Computed values

gallium nitride, Si_Ga–V_Ga pair, charge -2, C1 symmetry, local vibrational mode: the highest of 6 found about its light atoms, mainly a stretch of N-Si / PBEsol at r2SCAN's lattice (remark: the defect has a further local mode, which wasn't calculated) / harmonic wavenumber: 925 cm-1
wurtzite BeO in P63mc, Ge on Be's site, neutral / HSE06 (partly with r2SCAN force constants) + T-matrix (remark: not checked against measurements) / lowest resonant phonon-scattering frequency, sharp or broad, from the scattering phase shifts: 2.8 THz